Simulation summary

- a single Cu adatom at an A step (with a square microfacet), with Zn in every second site of its edge, of Cu(111): transition-state theory on r²SCAN+rVV10 (remark: this method missed its lab check on barriers; the added element's arrangement is assumed) hopping rate per path for step descent at 25 °C 90 s⁻¹, hopping rate per path for step descent at 100 °C 11000 s⁻¹, hopping rate per path for step descent at 250 °C 2.7e+06 s⁻¹, hopping rate per path for step descent at 400 °C 5.6e+07 s⁻¹
- gas-phase reaction ZnMe2(OMe2) → ZnMe2 + Me2O: ωB97M(2)//PBE0-D3(BJ) (remark: not checked against measurements) bond dissociation enthalpy at 298 K 25.8 kJ/mol
- the gas-phase reaction MoCpEt(CO)3 → MoCpH(CO)3 + C2H4: transition-state theory on CCSD(T)//PBE0-D3(BJ) (remark: not checked against measurements) log10 of the first-order rate coefficient at the high-pressure limit, in s⁻¹, at 200 °C -8.9, log10 of the first-order rate coefficient at the high-pressure limit, in s⁻¹, at 300 °C -4.9, log10 of the first-order rate coefficient at the high-pressure limit, in s⁻¹, at 400 °C -2.1
- bare Ru(0001) versus amorphous TiO2 with 4.1 OH per nm², initial uptake of tricarbonyl(trimethylenemethane)ruthenium after the inhibitor 3-hexyne (100 Pa; a full layer wherever it stays), precursor at 10 Pa: transition-state theory on rev-vdW-DF2//r²SCAN+rVV10 (no better than guessing on published processes) (remark: this method missed its lab check on sticking probabilities; first steps on ideal surfaces, not a film's selectivity; one patch of a glass that a learned potential made; this approach missed its lab check on selectivity; uptake on Ru(0001) is rough; uptake on TiO2 is rough) log10 of the ratio of the uptake rate on Ru(0001) to that on TiO₂ at 150 °C -15.3, log10 of the ratio of the uptake rate on Ru(0001) to that on TiO₂ at 250 °C -11.8
- one excess H2O in molecular or dissociated (2 OH) form in a-InGaZnO (In/Ga/Zn = 1/1/2), mean over sites beside voids, Fermi level at the conduction band minimum, against water vapour: DFT-r2SCAN (remark: a learned potential made the glass; not checked against measurements, and a related check on crystals missed; without dispersion) formation energy (charge 0, as two hydroxyls) -1.31 eV, formation energy (charge 0, as a whole molecule) -0.75 eV
- interstitial H2O (molecular or as 2 OH) in low-density amorphous InGaZnO₄ (ρ = 5.53 g/cm³), at a site beside a void where it rests at charge 0 as two hydroxyls, with O bonded to Ga at 1.94 Å, In at 2.27 Å, and O bonded to Zn at 1.94 Å, In at 2.09 Å: HISS (remark: a learned potential made the glass; not checked against measurements, and a related check on crystals missed; one site in one model) ΔE(molecule → 2 OH) -0.70 eV
- Ta(NMe2)5 adsorbed on hydroxylated monoclinic HfO2(-111), with 2.3 terminal OH, 2.3 bridging OH and 2.3 H2O per nm², molecular adsorption, coverage 0.76 nm⁻²: r²SCAN+rVV10 net atoms-in-molecules (Bader) charge on the adsorbate 0.07 e, adsorbate-induced shift of the vacuum level -0.74 eV
- monoclinic ZrO₂, space group P21/c, doped with indium (6.25% of cation sites) and containing 1.56% compensating oxygen vacancies, in-plane lattice fixed to the polar phase's (001) plane at -2% biaxial strain, most stable orientation of this phase, one Zr₃₀In₂O₆₃ special quasirandom structure: DFT-PBEsol (remark: not checked against measurements) orientationally averaged static dielectric constant, clamped cell 19.3, zero-frequency out-of-plane permittivity, strain-clamped, with the long axis along the film normal and an in-plane twofold axis 16.5, mean high-frequency relative permittivity 5.28, smallest principal component of the clamped static dielectric tensor 16.2, intermediate principal static dielectric constant (strain-clamped) 20.4, largest principal static relative permittivity ε^S 21.4